Calculated properties

When Co2Fe2Ge (space group R-3m, #166) is calculated with r2SCAN meta-GGA, the B_0 is 183 GPa. When C2Hf3Pt(100) (space group C2/m, #12) is calculated with r2SCAN meta-GGA, the specific surface energy is 1.71 J/m2. We ran r2SCAN+rVV10 on AlHf6P2 (space group I4/mmm, #139) and found that its E_form is -0.65 eV atom⁻¹. We ran r2SCAN+rVV10 on BaF5Sb (space group Pbcm, #57) and found that its E_form is -3.31 eV atom⁻¹. We ran r2SCAN meta-GGA on NaScTe2 (space group P-3m1, #164) and found that its volume per atom is 29.1 Å³ per atom. We ran r2SCAN+U on ferric orthophosphate (FePO4) (space group C222_1, #20) and found that its modulus of rigidity (G) is 17 GPa and its Young's modulus (Y) is 31 GPa. We ran r2SCAN meta-GGA on Sb2SiTi5 (space group I4/mcm, #140) and found that its magnetic moment is 0.00 Bohr magnetons per atom. When half-Heusler magnesium silver antimonide is calculated with r2SCAN+rVV10, the crystal density is 6.19 g/cm³, the atomization energy per atom is 2.85 eV atom⁻¹ and the electronic DOS g(E_F) is 0.122 per eV per atom. When As5La3Mo (space group P2_1/c, #14) is calculated with r2SCAN+rVV10, the volume per atom is 25.5 Å³ per atom. We ran r2SCAN+rVV10 on InSb3 (space group R-3m, #166) and found that its magnetic moment is 0.00 Bohr magnetons per atom. When BLa7 (space group P2/m, #10) is calculated with r2SCAN meta-GGA, the crystal density is 5.97 g/cm³, the atomization energy per atom is 4.31 eV atom⁻¹ and the electronic DOS g(E_F) is 0.87 per eV per atom. When CuInZn (space group Imma, #74) is calculated with r2SCAN+rVV10, the volume per atom is 15.8 Å³ per atom. We ran r2SCAN meta-GGA on B2Ca7 (space group P6_3/m, #176) and found that its crystal density is 1.58 g/cm³, its formation energy ΔE_cp relative to the most competing phases is 98 meV/atom, its atomization energy per atom is 3.03 eV atom⁻¹ and its electronic DOS g(E_F) is 0.73 per eV per atom. We ran the RPA on formation and cohesion (on r2SCAN's orbitals) on Ir3P2Sc3Si (space group P-62m, #189) and found that its formation energy from exact exchange plus RPA correlation (EXX+RPA) is -1.27 eV atom⁻¹ and its RPA cohesive energy is 6.24 eV atom⁻¹. When Co3CuNi3 (space group P6/mmm, #191) is calculated with r2SCAN meta-GGA, the magnetic moment is 1.08 Bohr magnetons per atom. We ran r2SCAN meta-GGA on I2SiY2 (space group P-3m1, #164) and found that its crystal density is 4.52 g/cm³, its formation energy ΔE_cp relative to the most competing phases is -30 meV/atom and its atomization energy per atom is 4.43 eV atom⁻¹. When CuLiSe4SnSr(110) (space group I-4, #82) is calculated with r2SCAN+rVV10 (remark: may be polar), the specific surface energy is 0.58 J/m2. When Cu3GaMn6 (space group P4mm, #99) is calculated with r2SCAN meta-GGA, the volume per atom is 13.5 Å³ per atom. We ran r2SCAN meta-GGA on FeSiZr (space group Pnma, #62) and found that its volume per atom is 15.4 Å³ per atom. We ran HSE06 hybrid DFT on Cr3Mg2MoTe8 (space group R-3m, #166) and found that its calculated energy band gap is 0.68 eV. We ran r2SCAN+rVV10 on the (001) surface of chalcopyrite CdSnAs2 (space group I-42d) and found that its specific surface energy is 0.75 J/m2. When Li3ScNi2 (space group P-1) is calculated with r2SCAN meta-GGA, the E_form is -0.19 eV atom⁻¹. We ran r2SCAN+rVV10 on As2Se3Y4 (space group Cmcm, #63) and found that its crystal density is 5.35 g/cm³, its formation energy ΔE_cp relative to the most competing phases is 52 meV/atom and its atomization energy per atom is 5.49 eV atom⁻¹. We ran r2SCAN+rVV10 on RhC2O5 (space group Pca21) and found that its magnetic moment is 0.00 Bohr magnetons per atom.